Calculated properties

TiMoSi2 in Pmm2
functional: MS2
remark: doubtful: it includes the strain energy of another functional's geometry
ΔH_f: -0.30 eV atom⁻¹